Calculated properties

We ran r2SCAN with spin–orbit coupling on electrons as charge carriers in elpasolite Cs2KYF6 and found that its Seebeck coefficient at 600 K (doping 1e+18 per cm³) is -489 μV/K, its Seebeck coefficient at 600 K (doping 1e+19 per cm³) is -294 μV/K and its Seebeck coefficient at 600 K (doping 1e+20 per cm³) is -121 μV/K.